{"formula": "tetragonal MgZnHfO4", "sg": "P4122", "case": "(1 0 0) face", "xc": "r2SCAN meta-GGA", "surface formation energy [J/m²]": 1.44}
{"formula": "monoclinic Hf3Au4Sn4", "sg": "Cm", "xc": "r2SCAN meta-GGA", "mass density [g/cm3]": 11.33, "E_hull (compound itself excluded from the hull) [meV/atom]": 16, "energy of cohesion [eV/atom]": 4.58}
{"formula": "tetragonal Mg2SnO4", "sg": "P4122", "experiment": "Mg2SnO4 (Fd-3m): density 4.74 g/cm³", "xc": "r2SCAN+rVV10", "mass density [g/cm3]": 4.80, "E_hull (compound itself excluded from the hull) [meV/atom]": -1, "energy of cohesion [eV/atom]": 5.21}
{"formula": "tetragonal CdBe4Te5", "sg": "I-4m2", "xc": "an optimally tuned hybrid (PBE-based, with a spin-orbit correction)", "computed energy difference ΔE_g between the smallest direct and fundamental band gaps using the optimally tuned (OT) hybrid [eV]": 0.00}
{"formula": "orthorhombic LuHfTaN4", "sg": "Pnma", "case": "(0 0 1) face", "xc": "r2SCAN meta-GGA", "surface formation energy [J/m²]": 1.29}
{"formula": "orthorhombic LaOF", "sg": "Pnma", "xc": "HSE06 hybrid DFT", "computed direct band gap [eV]": 6.55, "computed band gap with SOC [eV]": 6.09}
{"formula": "orthorhombic Zr3O3N2", "sg": "Cmcm", "case": "(0 1 0) face", "xc": "r2SCAN meta-GGA", "surface formation energy [J/m²]": 1.19}
{"formula": "Cu5CdSi8O20(OH)4", "sg": "P-1", "xc": "r2SCAN+U+rVV10", "bulk modulus B [GPa]": 63}
{"formula": "orthorhombic Nd7Ni6In2Sn", "sg": "Amm2", "case": "(0 0 1) face", "xc": "RPBE", "E_ads(N) from RPBE [eV]": -0.98}
{"formula": "orthorhombic LaReBeB3", "sg": "Pbam", "case": "(0 1 0) face", "xc": "r2SCAN meta-GGA", "surface formation energy [J/m²]": 1.97}
{"formula": "rhombohedral Mg3ZnO4", "sg": "R-3m", "xc": "r2SCAN+rVV10", "mass density [g/cm3]": 4.50, "E_hull (compound itself excluded from the hull) [meV/atom]": 20, "energy of cohesion [eV/atom]": 4.98}
{"formula": "Cs2Ba4Sc22Ge6N17", "sg": "I4/mmm", "xc": "r2SCAN meta-GGA", "remark": "the magnetic order is undecided", "net magnetic moment μ [μB per atom]": 0.02}